1. silver aluminum oxide (Pna2₁): r²SCAN + SOC (remark: The undoped crystal's own electrons and holes change the coefficient by 10 μV/K or more up to 10¹⁸ per cm³ at 900 K, and the second set's often at heavier doping and lower temperature too. Those values hang on the gap, and on giving electrons and holes the same relaxation time. r2SCAN usually makes a gap too narrow. HSE06 gives these bands a gap of 2.35 eV) intrinsic Seebeck coefficient at 900 K with DOS scattering -653 μV K⁻¹
2. K2NaGaAs2 (Ibam): HSE06 + SOC intrinsic Seebeck coefficient at 900 K with DOS scattering -888 μV K⁻¹
3. HfCuYS₄ (Imma): HSE06 + SOC intrinsic Seebeck coefficient at 600 K with DOS scattering -636 μV K⁻¹, intrinsic Seebeck coefficient at 900 K with DOS scattering -473 μV K⁻¹
4. AuCuTeSe₃ (P2₁/m): HSE06 + SOC intrinsic Seebeck coefficient at 300 K with DOS scattering -179 μV K⁻¹, intrinsic Seebeck coefficient at 600 K with DOS scattering -134 μV K⁻¹, intrinsic Seebeck coefficient at 900 K with DOS scattering -126 μV K⁻¹
5. β-LiAsSe₂: HSE06 + SOC intrinsic Seebeck coefficient at 600 K with DOS scattering -797 μV K⁻¹, intrinsic Seebeck coefficient at 900 K with DOS scattering -628 μV K⁻¹
6. SiTe2 (I-42d): r²SCAN + SOC (remark: The undoped crystal's own electrons and holes change the coefficient by 10 μV/K or more up to 10¹⁸ per cm³ at 900 K, and the second set's often at heavier doping and lower temperature too. Those values hang on the gap, and on giving electrons and holes the same relaxation time. r2SCAN usually makes a gap too narrow. HSE06 gives these bands a gap of 1.35 eV) intrinsic Seebeck coefficient at 600 K with DOS scattering 97 μV K⁻¹, intrinsic Seebeck coefficient at 900 K with DOS scattering -58 μV K⁻¹
7. rocksalt holmium phosphide: HSE06 hybrid DFT intrinsic Seebeck coefficient at 300 K with DOS scattering -5 μV K⁻¹, intrinsic Seebeck coefficient at 600 K with DOS scattering -10 μV K⁻¹, intrinsic Seebeck coefficient at 900 K with DOS scattering -14 μV K⁻¹
8. Pb₂Te₃ (C2/c): HSE06 + SOC intrinsic Seebeck coefficient at 300 K with DOS scattering -112 μV K⁻¹, intrinsic Seebeck coefficient at 600 K with DOS scattering -147 μV K⁻¹, intrinsic Seebeck coefficient at 900 K with DOS scattering -100 μV K⁻¹
9. Au₃Rb₃Sb₂ (R3̄m): HSE06 + SOC intrinsic Seebeck coefficient at 900 K with DOS scattering -765 μV K⁻¹
10. ordered Ga₀.₅Al₀.₅Sb (R3m): HSE06 + SOC intrinsic Seebeck coefficient at 600 K with DOS scattering -670 μV K⁻¹, intrinsic Seebeck coefficient at 900 K with DOS scattering -439 μV K⁻¹
11. zinc indium telluride (P4̄2m): r²SCAN + SOC (remark: The undoped crystal's own electrons and holes change the coefficient by 10 μV/K or more up to 10¹⁸ per cm³ at 900 K, and the second set's often at heavier doping and lower temperature too. Those values hang on the gap, and on giving electrons and holes the same relaxation time. r2SCAN usually makes a gap too narrow. HSE06 gives these bands a gap of 1.23 eV) intrinsic Seebeck coefficient at 600 K with DOS scattering -410 μV K⁻¹, intrinsic Seebeck coefficient at 900 K with DOS scattering -381 μV K⁻¹
12. Fe₄TiSi₃ (P4/mmm): r²SCAN + SOC (remark: The undoped crystal's own electrons and holes change the coefficient by 10 μV/K or more up to 10¹⁹ per cm³ at 300 K, up to 10²⁰ at 600 K and up to 10²⁰ at 900 K, and the second set's often at heavier doping and lower temperature too. Those values hang on the gap, and on giving electrons and holes the same relaxation time. HSE06 gives these bands a gap of 1.10 eV) intrinsic Seebeck coefficient at 300 K with DOS scattering 199 μV K⁻¹, intrinsic Seebeck coefficient at 600 K with DOS scattering 132 μV K⁻¹, intrinsic Seebeck coefficient at 900 K with DOS scattering 116 μV K⁻¹
13. CaZn3O4 (Amm2): r²SCAN + SOC intrinsic Seebeck coefficient at 900 K with DOS scattering -900 μV K⁻¹
14. BiAgBaSe₃ (P2₁/m): r²SCAN + SOC (remark: The undoped crystal's own electrons and holes change the coefficient by 10 μV/K or more up to 10¹⁸ per cm³ at 600 K and up to 10¹⁹ at 900 K, and the second set's often at heavier doping and lower temperature too. Those values, of which some even have their sign reversed, hang on the gap, and on giving electrons and holes the same relaxation time. r2SCAN usually makes a gap too narrow. HSE06 gives these bands a gap of 1.00 eV) intrinsic Seebeck coefficient at 600 K with DOS scattering -536 μV K⁻¹, intrinsic Seebeck coefficient at 900 K with DOS scattering -364 μV K⁻¹
15. Ge₃AsP₂ (C2/m): HSE06 + SOC intrinsic Seebeck coefficient at 600 K with DOS scattering 220 μV K⁻¹, intrinsic Seebeck coefficient at 900 K with DOS scattering 296 μV K⁻¹
16. PrAgPb (P63mc): HSE06 hybrid DFT intrinsic Seebeck coefficient at 300 K with DOS scattering 31 μV K⁻¹, intrinsic Seebeck coefficient at 600 K with DOS scattering 65 μV K⁻¹, intrinsic Seebeck coefficient at 900 K with DOS scattering 60 μV K⁻¹
17. Bi₂Sr₂O₂Te₃ (C2/m): HSE06 + SOC intrinsic Seebeck coefficient at 600 K with DOS scattering 600 μV K⁻¹, intrinsic Seebeck coefficient at 900 K with DOS scattering 417 μV K⁻¹
18. InAuLi₂ (F4̄3m): r²SCAN + SOC (remark: The undoped crystal's own electrons and holes change the coefficient by 10 μV/K or more up to 10²⁰ per cm³ at 300 K, up to 10²¹ at 600 K and up to 10²¹ at 900 K, and the second set's often at heavier doping and lower temperature too. Those values, of which some even have their sign reversed, hang on the overlap, and on giving electrons and holes the same relaxation time. r2SCAN can close a real gap. HSE06 gives these bands no gap) intrinsic Seebeck coefficient at 300 K with DOS scattering -2 μV K⁻¹, intrinsic Seebeck coefficient at 600 K with DOS scattering -4 μV K⁻¹, intrinsic Seebeck coefficient at 900 K with DOS scattering -6 μV K⁻¹
19. BeAs₂ (P2₁/c): HSE06 + SOC intrinsic Seebeck coefficient at 900 K with DOS scattering 280 μV K⁻¹
20. silver orthotellurate (R3̄): HSE06 + SOC intrinsic Seebeck coefficient at 900 K with DOS scattering -659 μV K⁻¹
21. AlBiAsO₆ (P3̄1c): r²SCAN + SOC (remark: The undoped crystal's own electrons and holes change the coefficient by 10 μV/K or more up to 10²¹ per cm³ at 300 K, up to 10²¹ at 600 K and up to 10²¹ at 900 K, and the second set's often at heavier doping and lower temperature too. Those values hang on the overlap, and on giving electrons and holes the same relaxation time. r2SCAN can close a real gap. HSE06 gives these bands no gap) intrinsic Seebeck coefficient at 300 K with DOS scattering 4 μV K⁻¹, intrinsic Seebeck coefficient at 600 K with DOS scattering 12 μV K⁻¹, intrinsic Seebeck coefficient at 900 K with DOS scattering 27 μV K⁻¹
22. SnBa₂SbP (P2₁/m): r²SCAN + SOC (remark: The undoped crystal's own electrons and holes change the coefficient by 10 μV/K or more up to 10¹⁹ per cm³ at 300 K, up to 10²⁰ at 600 K and up to 10²⁰ at 900 K, and the second set's often at heavier doping and lower temperature too. Those values, of which some even have their sign reversed, hang on the gap, and on giving electrons and holes the same relaxation time. r2SCAN usually makes a gap too narrow. HSE06 gives these bands a gap of 0.23 eV) intrinsic Seebeck coefficient at 300 K with DOS scattering -198 μV K⁻¹, intrinsic Seebeck coefficient at 600 K with DOS scattering -136 μV K⁻¹, intrinsic Seebeck coefficient at 900 K with DOS scattering -110 μV K⁻¹
23. SnHgTl₂Se₄ (I4̄2m): HSE06 + SOC intrinsic Seebeck coefficient at 600 K with DOS scattering 142 μV K⁻¹, intrinsic Seebeck coefficient at 900 K with DOS scattering 106 μV K⁻¹
24. VBa₄N₄ (P1̄): r²SCAN + SOC (remark: The undoped crystal's own electrons and holes change the coefficient by 10 μV/K or more up to 10¹⁹ per cm³ at 300 K, up to 10²⁰ at 600 K and up to 10²⁰ at 900 K, and the second set's often at heavier doping and lower temperature too. Those values, of which some even have their sign reversed, hang on the gap, and on giving electrons and holes the same relaxation time. r2SCAN usually makes a gap too narrow. HSE06 gives these bands a gap of 0.36 eV) intrinsic Seebeck coefficient at 300 K with DOS scattering -129 μV K⁻¹, intrinsic Seebeck coefficient at 600 K with DOS scattering -18 μV K⁻¹, intrinsic Seebeck coefficient at 900 K with DOS scattering 16 μV K⁻¹